First-principles data

tetragonal CdAs<sub>2</sub> (space group I4<sub>1</sub>22, #98), -1% biaxial strain in the (110) plane; HSE06; calculated VBM–CBM gap: 1.02 eV; vs measured: unstrained CdAs2 (I4122): band gap 1.0 eV (298 K)
orthorhombic Pb<sub>2</sub>TiSnO<sub>6</sub> (space group Pmm2, #25); LDA+U; calculated VBM–CBM gap: 2.32 eV
triclinic CuMnO<sub>2</sub> (space group P-1, #2); vdW-DF-cx; calculated VBM–CBM gap: 0.52 eV
LiCuAg3Zn4 (space group Imm2), +1.5% biaxial strain in the (010) plane, other dimensions held; HISS; calculated VBM–CBM gap: 0.00 eV
orthorhombic Co<sub>2</sub>Pt<sub>2</sub>NiAl<sub>5</sub> (space group Amm2, #38), +2.4% uniaxial strain along [010]; HSE06; calculated VBM–CBM gap: 0.00 eV
rhombohedral Ga<sub>4</sub>Al<sub>3</sub>P<sub>6</sub>As (space group R3m, #160), +0.5% biaxial strain in the (10-10) plane; HSE06; calculated VBM–CBM gap: 2.02 eV
tetragonal Ti<sub>2</sub>Co<sub>4</sub>GaAl (space group P4/mmm, #123), P4/mmm order with 100% unlike pairs; PBEsol+DMFT; calculated VBM–CBM gap: 0.00 eV
Sc2BiS (space group R-3m); WC; calculated VBM–CBM gap: 0.00 eV
In2AlGa3Se6 (space group P1), Cm order; GW (G0W0@PBEsol); calculated VBM–CBM gap: 1.65 eV
karrooite (MgTi2O5) (space group Cmcm), -1.6% biaxial strain in the (010) plane; GFN1-xTB (tight binding); calculated VBM–CBM gap: 1.79 eV; vs measured: unstrained MgTi2O5 (pseudobrookite, Cmcm): band gap 3.4 eV
Nb2MnIn (space group P4/mmm), -1% biaxial strain in the (001) plane; PBEsol; calculated VBM–CBM gap: 0.00 eV
tetragonal Pb<sub>2</sub>LiCuS<sub>2</sub>F<sub>2</sub> (space group P-4m2, #115); HSE12; calculated VBM–CBM gap: 2.23 eV
tetragonal NaHTe (space group P4/nmm, #129); LDA; calculated VBM–CBM gap: 1.63 eV
rhombohedral KTlI<sub>2</sub> (space group R-3m, #166), at 8 GPa; GLLB-SC; calculated VBM–CBM gap: 3.93 eV
tetragonal VWMoPd (space group P4mm, #99), P4mm order with 43% unlike pairs; HISS; calculated VBM–CBM gap: 0.00 eV
tetragonal AuSb<sub>4</sub> (space group I4<sub>1</sub>/a, #88); PBEsol (remark: doubtful: it relaxed to a cell whose proportions differ from the given one's by over 8%); calculated VBM–CBM gap: 0.00 eV
monoclinic Sc<sub>2</sub>Bi<sub>2</sub>Sb<sub>2</sub>Te<sub>9</sub> (space group Cm, #8), at 4 GPa; HSE06+D3(BJ); calculated VBM–CBM gap: 0.69 eV
rhombohedral Co<sub>2</sub>FeNiS<sub>6</sub> (space group R3, #146), +1.5% uniaxial strain along [0001]; PBEsol; calculated VBM–CBM gap: 0.00 eV
orthorhombic ScHfNO<sub>2</sub> (space group I2<sub>1</sub>2<sub>1</sub>2<sub>1</sub>, #24), +1% biaxial strain in the (001) plane; HSE06; calculated VBM–CBM gap: 3.52 eV
triclinic Al<sub>7</sub>N<sub>3</sub>Sb<sub>2</sub>As<sub>2</sub> (space group P1, #1); HSE06; calculated VBM–CBM gap: 1.21 eV
trigonal NbZr<sub>3</sub>Se<sub>5</sub>Te<sub>3</sub> (space group P3m1, #156); HSE06+D3(BJ); calculated VBM–CBM gap: 0.00 eV
rhombohedral ZrTa<sub>3</sub>O<sub>6</sub> (space group R-3, #148); EV93; calculated VBM–CBM gap: 1.19 eV
hexagonal AuCuFe<sub>2</sub>O<sub>4</sub> (space group P-6m2, #187); HSE12; calculated VBM–CBM gap: 1.45 eV
hexagonal RbTlSc<sub>2</sub>S<sub>4</sub> (space group P-6m2, #187); DD-RSH-CAM; calculated VBM–CBM gap: 2.45 eV
monoclinic Hf<sub>2</sub>CoSi<sub>2</sub> (space group C2/m, #12), +3% biaxial strain in the (001) plane, other dimensions held; r²SCAN; calculated VBM–CBM gap: 0.00 eV
orthorhombic In<sub>5</sub>GaP<sub>4</sub>Sb<sub>2</sub> (space group Pmm2, #25); PBEsol; calculated VBM–CBM gap: 0.00 eV
monoclinic C<sub>3</sub>BrN (space group P2<sub>1</sub>/m, #11), at 4 GPa; HSE06+D3; calculated VBM–CBM gap: 4.17 eV
hexagonal HfZr<sub>5</sub>C<sub>6</sub> (space group P6/mmm, #191); r²SCAN; calculated VBM–CBM gap: 0.00 eV
cubic Mg<sub>2</sub>Si (space group Fm-3m, #225), +2.4% uniaxial strain along [111]; PBEsol+D3(BJ) (remark: doubtful: the gap is so narrow that the bands may be crossed or inverted); calculated VBM–CBM gap: 0.09 eV; vs measured: unstrained Mg2Si (cubic, Fm-3m): band gap 0.77 eV
orthorhombic Sr<sub>3</sub>Pb<sub>2</sub>O<sub>7</sub> (space group Cmcm, #63); PBEsol; calculated VBM–CBM gap: 0.98 eV
tetragonal CoZn (space group P4/mmm, #123); vdW-DF-cx+SOC; calculated VBM–CBM gap: 0.00 eV
alpha′-Ag3In (space group Pm-3m); vdW-DF2; calculated VBM–CBM gap: 0.00 eV